Simulation summary

BiSnMg₄ (#12) by DFT (r2SCAN) -> principal component of the electric field gradient at the bismuth site 21.0 ×10²¹ V/m², ηQ(Bi) 0.31, magnitude of e²qQ/h at the Bi site 215 MHz, max. NQR freq. (Bi) 35.5 MHz
Ag3SiS4 (I-42m) by DFT (r2SCAN) -> ε1 at 633 nm 3.1, imaginary part of the dielectric function at 633 nm 0.73
AgIr₂Mg₈ (#12) by DFT (r2SCAN) -> ⟨q_Bader⟩(Mg) 1.46 e, ⟨q_Bader⟩(Ir) -4.42 e, ⟨q_Bader⟩(Ag) -2.88 e
AlCrSc₂C (#123) by DFT (r2SCAN) -> partial DOS of Sc 3d states at EF per eV and Sc atom 0.25, partial DOS of Cr 3d states at EF per eV and Cr atom 0.51, partial DOS of Al 3p states at EF per eV and Al atom 0.13, partial DOS of C 2p states at EF per eV and C atom 0.14
PaMg₂N₃ (#71) by DFT (r2SCAN) -> valence-band separation Ev1 − Ev2 0.24 eV
Pa₃LiK₄Se₈ (#166) by r2SCAN+rVV10 -> volume 29.0 A^3/atom
RuCdLiF₆ (#163) by DFT (r2SCAN) -> density-of-states mass of conduction electrons 25 m_e, CB effective density of states at room temperature 3.1e+21 per cm³, CB1–CB2 separation within the CBM spin channel 0.00 eV, energy distance to the bottom of the conduction band of opposite spin 1.20 eV, effective mass of a hole (m*h) 17 m_e, valence band DOS mass 14 m_e
K4OBrCl (Cmcm) by r2SCAN+rVV10 -> formation energy per atom -1.72 eV/atom
BaCa4Ag5 (P4/mmm) by DFT (r2SCAN) -> partial DOS of Ba 5d states at EF per eV and Ba atom 1.21, partial DOS of Ca 3d states at EF per eV and Ca atom 0.73, partial DOS of Ag 4d states at EF per eV and Ag atom 0.031
La3Y2 (R-3m) by DFT (r2SCAN) -> ε2^inter(3 eV) 9.2, ε2^inter(5 eV) 3.0
ScTi2SnN (P4/mmm) by DFT (r2SCAN) -> magnitude of e²qQ/h at the N site 0.665 MHz, max. NQR freq. (N) 0.508 MHz
S2I2O11 (Pna21) by r2SCAN+rVV10 -> E_hull 8 meV per atom, cohesive energy 3.49 eV/atom, crystallographic density Dx 3.83 g/cm³, ΔEf with SOC -0.792 eV/atom
Mo₂TaTi₆ (#12) by DFT (r2SCAN) -> magnitude of e²qQ/h at the Mo site 2.24 MHz, max. NQR freq. (Mo) 0.610 MHz
C₁₀H₁₂ClNO₂ (#2) by r2SCAN+rVV10 -> elastic stiffness C44 5.8 GPa, elastic stiffness C55 4.5 GPa, elastic stiffness C66 8.8 GPa, elastic stiffness C14 -0.2 GPa, elastic stiffness C15 -0.1 GPa, elastic stiffness C16 -4.8 GPa
VTlK₂O₄ (#59) by DFT (r2SCAN) -> density-of-states mass of conduction electrons 2.7 m_e, CB effective density of states at room temperature 1.1e+20 per cm³, energy of the next conduction band above the lowest one 0.00 eV, effective mass of a hole (m*h) 3.7 m_e, valence band DOS mass 5.8 m_e, effective valence band density of states (300 K) 3.5e+20 per cm³
C10H24AlNO (P-1) by r2SCAN+rVV10 -> magnitude of e²qQ/h at the Al site 22.7 MHz, max. NQR freq. (Al) 6.10 MHz, principal component of the electric field gradient at the oxygen site 20.5 ×10²¹ V/m², ηQ(O) 0.44, magnitude of e²qQ/h at the O site 12.7 MHz, max. NQR freq. (O) 3.67 MHz